DFT results

Formula & Case & Theory & Remark & Arrhenius activation energy of molecular desorption (250 °C) [eV] & Log10 of the rate constant of molecular desorption in s⁻¹ (150 °C) & Log10 of the rate constant of molecular desorption in s⁻¹ (250 °C) & Log10 of the rate constant of molecular desorption in s⁻¹ (350 °C) & Log10 of the rate constant of molecular desorption in s⁻¹ (450 °C) \\
\hline
dried a-SiO₂ substrate with strained Si exposed at the surface and free OH at 1.4 groups/nm² & SiCl4 adsorbed, 1.45 nm² of surface per supercell & transition-state theory on ωB97M-V//r2SCAN+rVV10 & not checked against measurements; one patch of a glass that a learned potential made; the slab has a lower form & 0.51 & 9.8 & 11.0 & 11.8 & 12.3 \\